- Ge2PdYZn in I-4m2, tetragonal: HSE (remark: doubtful: it includes the strain energy of another functional's geometry) E_f -0.77 eV per atom
- IrNi in P4/mmm, tetragonal, lattice fixed to that of IrRh: N12 direction-averaged resistivity scaling figure of merit (ρ0λ) 5.315 10⁻¹⁶ Ω m², in-plane ρ0 × λ (⊥ c) 5.051 10⁻¹⁶ Ω m², ρ × λ parallel to the c axis 5.935 10⁻¹⁶ Ω m²
- F6SnZn in Fm-3m, cubic: GGA-PBEsol me* 0.43 mₑ
- CaCs2SSe3Zn2 in Cm, monoclinic: DD-r²SCANH computed VBM–CBM gap 3.78 eV
- AgAuCdGeTe4 in I-4, tetragonal: GAM E_f -0.15 eV per atom
- NaLaTe2 in R3m: GGA-PBEsol me* 0.64 mₑ
- Pt2S2SeTe in Pm, monoclinic: HSE06+D3(BJ) density of states within about 0.2 eV of the Fermi energy 0.115 states/eV per atom, shear modulus (VRH average) 57.63 GPa, Young's modulus (Voigt–Reuss–Hill average) 140.2 GPa, polycrystalline Poisson's ratio ν (Hill average) 0.217
- GaHgSe2 in R-3m, rhombohedral: MS2 density of states within about 0.2 eV of the Fermi energy 0.197 states/eV per atom, mean Fermi velocity ⟨vF⟩ 11.08 10⁵ m/s
- Li2S3ScSeY in Pm, monoclinic: EV93 (remark: doubtful) me* 0.62 mₑ
- LaNiPdZn in R3m, rhombohedral: vdW-DF lowest zone-center optical phonon frequency (negative if imaginary) 82.47 cm⁻¹
- LiO8 in Cm, at 6 GPa: GGA-PBEsol (remark: without LO-TO splitting) highest Γ-point phonon frequency 1526 cm⁻¹
- Au4Cd3GaMg4 in P-43m, cubic: MACE-MPA-0 (machine-learned potential) lowest zone-center optical phonon frequency (negative if imaginary) 51.29 cm⁻¹